Simulation summary

With r2SCAN+rVV10, we obtain for Mn4SiTe2 in I4/mmm a density of 5.18 g/cm³, an energy above competing phases of 119 meV/atom and a cohesive energy of 3.75 eV/atom.
Calculations on Zn3AlSb3 in Pmn21 with r2SCAN+rVV10 yield a density of 5.47 g/cm³, an energy above competing phases of 58 meV/atom, a cohesive energy of 2.50 eV/atom and a states at Fermi level of 0.09 per eV per atom.
With DFT (PBEsol), we obtain for Sc2ZrFe3Ge3 in Pnma a density of 6.98 g/cm³, an energy above competing phases of 2 meV/atom and a states at Fermi level of 0.69 per eV per atom.
Calculations on ScNbSe4 in P1 with r2SCAN+rVV10 yield a density of 5.16 g/cm³, an energy above competing phases of 55 meV/atom, a cohesive energy of 4.92 eV/atom and a states at Fermi level of 0.14 per eV per atom.
Calculations on SiO2 in P2 with r2SCAN+rVV10 yield a density of 1.99 g/cm³, an energy above competing phases of 34 meV/atom and a cohesive energy of 6.53 eV/atom. In the lab, SiO2 (amorphous, fused quartz) shows a density of 2200 kg/m³ (298 K). In the lab, SiO2 (α-tridymite) shows a cohesive energy of 6.3675 eV per atom (0 K).
With r2SCAN+U, we obtain for MnScThO5 in Pnma a density of 6.47 g/cm³ and an energy above competing phases of 166 meV/atom.
With DFT (r2SCAN), we obtain for YCu4In in Cmmm a density of 7.79 g/cm³, an energy above competing phases of 68 meV/atom, a cohesive energy of 3.92 eV/atom and a states at Fermi level of 0.46 per eV per atom.
With r2SCAN+rVV10, we obtain for Y2TiSnO6 in P21/m a density of 4.95 g/cm³, an energy above competing phases of 100 meV/atom and a cohesive energy of 6.66 eV/atom.
Calculations on Ba3V2O7 in P21/m with DFT (r2SCAN) yield a density of 5.91 g/cm³, an energy above competing phases of 50 meV/atom and a cohesive energy of 5.91 eV/atom.
With r2SCAN+U, we obtain for Cr2Si5O12 in P-1 a density of 2.67 g/cm³.
With r2SCAN+U, we obtain for MgFe4O5 in P-1 a density of 5.41 g/cm³.
Calculations on In2O in P21/m with DFT (r2SCAN) yield a density of 6.65 g/cm³, an energy above competing phases of 125 meV/atom, a cohesive energy of 3.45 eV/atom and a states at Fermi level of 0.24 per eV per atom. When In2O (phase not stated) is measured, the density is 6.99 g/cm³.
With DFT (r2SCAN), we obtain for Ti4Cr2InGe in P-4m2 a density of 6.11 g/cm³, an energy above competing phases of 98 meV/atom, a cohesive energy of 4.24 eV/atom and a states at Fermi level of 0.46 per eV per atom.
With DFT (r2SCAN), we obtain for BaO in P42/mnm a density of 4.71 g/cm³, an energy above competing phases of 96 meV/atom and a cohesive energy of 5.10 eV/atom. When BaO (Fm-3m) is measured, the cohesive energy is 5.09 eV per atom (298.15 K, enthalpy of atomisation at 298 K). When BaO (rock salt, Fm-3m) is measured, the density is 6.001 g/cm³ (296 K, X-ray density).
Calculations on PtSi2P4 in P-3 with r2SCAN+rVV10 yield a density of 4.81 g/cm³, an energy above competing phases of 54 meV/atom and a cohesive energy of 4.66 eV/atom.
With DFT (r2SCAN), we obtain for Ba3B19O7 in P21 a density of 4.17 g/cm³, an energy above competing phases of 43 meV/atom and a cohesive energy of 6.33 eV/atom.
With r2SCAN+rVV10, we obtain for Sr3As4O12Cl2 in R-3 a density of 4.45 g/cm³ and a cohesive energy of 4.73 eV/atom.
Calculations on NiTi2NbN5 in Cm with DFT (r2SCAN) yield a density of 5.53 g/cm³, an energy above competing phases of 118 meV/atom and a cohesive energy of 6.02 eV/atom.
With DFT (r2SCAN), we obtain for Cs5KAsI3 in P3m1 a density of 3.08 g/cm³, an energy above competing phases of 97 meV/atom, a cohesive energy of 2.24 eV/atom and a states at Fermi level of 0.12 per eV per atom.
Calculations on ScW2N5 in C2/c with DFT (r2SCAN) yield a density of 8.01 g/cm³, an energy above competing phases of 60 meV/atom and a cohesive energy of 6.33 eV/atom.
Calculations on MnAlSi in I4mm with DFT (r2SCAN) yield a density of 5.13 g/cm³, an energy above competing phases of 30 meV/atom and a cohesive energy of 4.12 eV/atom.
With DFT (r2SCAN), we obtain for MnCu3Al4 in R-3m a density of 4.84 g/cm³, an energy above competing phases of 89 meV/atom, a cohesive energy of 3.83 eV/atom and a states at Fermi level of 0.27 per eV per atom.
Calculations on NiSc2Se5 in Cm with r2SCAN+rVV10 yield a density of 5.25 g/cm³, an energy above competing phases of 65 meV/atom, a cohesive energy of 4.66 eV/atom and a states at Fermi level of 0.25 per eV per atom.
Calculations on Sr5GeAs2 in C2/c with DFT (r2SCAN) yield a density of 4.09 g/cm³, an energy above competing phases of 8 meV/atom and a cohesive energy of 3.40 eV/atom.
With DFT (PBEsol), we obtain for Li2NiN in Cmcm a density of 3.53 g/cm³, an energy above competing phases of 102 meV/atom and a states at Fermi level of 0.57 per eV per atom.
With DFT (r2SCAN), we obtain for Ce2ReIr3 in P63/mmc (NM calculation) a density of 15.79 g/cm³, a cohesive energy of 6.80 eV/atom and a states at Fermi level of 1.193 per eV per atom.
Calculations on ScRhB in P2/m with DFT (r2SCAN) yield a density of 6.77 g/cm³, a cohesive energy of 6.04 eV/atom and a states at Fermi level of 0.344 per eV per atom.
With DFT (r2SCAN), we obtain for LiHoCdP2 in I-4m2 a density of 6.16 g/cm³, an energy above competing phases of 341 meV/atom and a states at Fermi level of 0.17 per eV per atom.
Calculations on MgRu2Te5 in I4/mcm with r2SCAN+rVV10 yield a density of 7.32 g/cm³, an energy above competing phases of 343 meV/atom, a cohesive energy of 3.69 eV/atom and a states at Fermi level of 0.32 per eV per atom.
With DFT (r2SCAN), we obtain for SmS in Fm-3m a density of 6.67 g/cm³, an energy above competing phases of -78 meV/atom and a states at Fermi level of 0.44 per eV per atom. Experimentally, it has a density of 5.717 g/cm³ (NaCl type, powder, 301 K, X-ray diffraction).
With DFT (r2SCAN), we obtain for Al3SiBC4 in R3m a density of 2.80 g/cm³, an energy above competing phases of 89 meV/atom and a cohesive energy of 5.94 eV/atom.
With DFT (r2SCAN), we obtain for TiMnSb in P4/nmm a density of 6.74 g/cm³, an energy above competing phases of -26 meV/atom, a cohesive energy of 3.89 eV/atom and a states at Fermi level of 0.43 per eV per atom.